Computed values

When an In atom (bonded to 4 O; 2.58 Å from the defect) at interstitial H (charge -1; as a hydroxyl; nearest metals Ga at 2.5 Å, Zn at 2.5 Å, In at 2.6 Å, In at 2.6 Å and Zn at 3.3 Å) in amorphous InGaZnO4 (cooled at 3 K/ps) is calculated with LAK on r2SCAN geometries (remark: such values missed their lab check, which had only other elements; a learned potential made the glass; it may ionize in a larger cell; metals trap two of the electrons, and in HSE06 such forms are almost never as stable as charge +1), the ¹¹⁵In nuclear quadrupole coupling constant (C_Q) is -165 MHz.